First-principles data

crystal; symmetry; case; functional; remark; result
Heusler Co2MnGa; Fm-3m; Al substituting for Ga, 1 in 8; GAM; -; "N(E) within ~0.4 eV of EF 0.889 states/eV per atom; spin polarization near the Fermi level -18.78 %; total spin magnetic moment of the cell 39.11 μB; largest atomic spin magnetic moment 3.129 μB"
(11-20)-oriented YNi4GaAl2 surface; R-3m; 6.0 Å film; PBEsol; -; N(E) within ~0.2 eV of EF 0.624 states/eV per atom
chalcopyrite copper indium telluride; -; Ni substitutional on Cu (Ni_Cu), 1 in 10; LDA; doubtful: the moment doesn't fit the electron count, so bands are partly filled on this k-mesh; "total spin magnetic moment of the cell 0.550 μB; largest atomic spin magnetic moment 0.364 μB"
CuFe2S3; Pnma; As substitutional on S (As_S) (next to 2 Cu and 2 Fe), 1 in 12; r2SCAN; doubtful: the run may have ended in a false, metastable or unconverged electronic or spin state; N(E) within ~0.4 eV of EF 0.692 states/eV per atom